First-principles data

* a free-standing (011) film of 8 cation layers cut from polar orthorhombic (Pca21) HfO2, polar axis c, with 3 H2O taken up on each face and 1 × (H⁺ taken off on the positive face and H⁺ added on the negative face) per 37 Å² cell: LDA on r²SCAN+rVV10 geometries (remark: not checked against measurements; the bare film is only metastable) change in total energy per cell when the adsorbate-free film takes up H<sub>2</sub>O (negative if stabilizing) -11.551 eV
* a free-standing (101) film of 8 cation layers cut from polar orthorhombic (Pca21) Hf0.5Zr0.5O2, polar axis c, Hf and Zr in alternate planes, 1×2 cell, with 1 × (O²⁻ added on the positive face and O²⁻ taken off on the negative face) per 74 Å² cell: PBEsol on r²SCAN+rVV10 geometries (remark: not checked against measurements; the bare film is only metastable) total-energy difference from the pristine slab per charge pair introduced at the surfaces (negative = stabilizing) -1.218 eV
* Pca2_1 ZrO<sub>2</sub> (101) slab in vacuum (8 cation layers), polar axis c, with 1 × (OH⁻ added on the positive face and H⁺ added on the negative face) per 37 Å² cell: HSE06 on r²SCAN+rVV10 geometries (remark: not checked against measurements; the bare film is only metastable) formation energy per pair of surface charges from the clean film and H<sub>2</sub>O (negative when energetically favoured) -2.890 eV